DFT results

GLLB-SC gives monoclinic ZrTiSn2S8 in No. 3 an orientationally averaged effective hole mass (harmonic average) of 0.643 m_e. PET-OMAD-S (machine-learned potential) gives the (11-20) surface of Pb2SSe in R-3m (4.3 Å film) a surface energy of 0.26 J/m2. DFT-PBEsol gives a nanosheet of Sb3GaSeS3Te2 an average distance from each atom to its closest neighbor of 2.649 angstrom, a z_max − z_min of the atomic positions of 6.458 angstrom, an a-axis length of 3.919 angstrom, a b lattice parameter of 7.058 angstrom, a mean bond length at the Se site for 3-fold coordination of 2.702 angstrom and a mean bond length at the S site for 3-fold coordination of 2.684 angstrom. DFT-HSE06 predicts that a sheet of SnSSe in P3m1 (3 layers) (remark: doubtful) has an E_vac − E_VBM of 6.35 eV. DFT-PBEsol gives orthorhombic K3TaNb2O9 in No. 38 a volume per atom of 12.8 Å³/atom. DFT-PBE predicts that a neutral H interstitial defect (H_i) in tetragonal SiC7 in No. 111 (32-atom supercell at +0.8% (001) epitaxial strain) has a M_tot per cell of 1 μB and a maximum local spin moment of 0.207 μB. DFT (LDA) gives InGa2AlO6 in R3 an enthalpy of mixing ΔH_mix from the R3 end members In3AlO6 and Ga3AlO6 of 16.22 meV/atom. DFT-PBEsol predicts that the (111) facet of Nb (niobium) (5.6 Å thick) has an E_vac − EF of 3.72 eV. Experiment gives it a work function of 4.36 eV (bcc, single crystal, (111) face). r2SCAN+rVV10 predicts that the trigonal Cu2InAlO4 (10-10) surface in No. 164 (10.8 Å thick) has an electron affinity (EA) of 4.23 eV. DFT-PBE gives monoclinic SnSiO4 in No. 4 (remark: without LO-TO splitting) a maximum zone-center phonon frequency (no LO-TO splitting) of 1086 cm^-1. PET-OMat-S (machine-learned potential) predicts that HfMn3Fe3SiGe5 in P2 has a volume per atom of 13.7 Å³/atom. r2SCAN+SOC predicts that a substitutional Pd atom (Pd_Pt) in Pt (platinum) (1/27 substitution) (remark: doubtful: it includes the strain energy of another functional's geometry) has a ΔE_sub of -0.13 eV. DFT-PBE gives N substituting for C (N_C) (site 6 of 6) in trigonal GeSi5C6 in No. 156 (1/24 substitution) an a-axis length of 3.117 angstrom, a c of 15.33 angstrom, an average of the 4 shortest interatomic distances from the doping site of 1.975 angstrom and a lattice volume change on a per-atom basis of -0.228 %. SevenNet-l3i5 (machine-learned potential) predicts that the orthorhombic Pd2GeSi (100) surface in No. 31 (6.9 Å thick) has a surface energy of 0.94 J/m2. DFT-r2SCAN predicts that monoclinic TiNbCN in No. 12 has a volume per atom of 10.4 Å³/atom. rev-vdW-DF2 gives the cubic SnGe (110) surface in No. 216 (8.8 Å thick hydrogen-passivated film) an E_vac − E_VBM of 4.68 eV.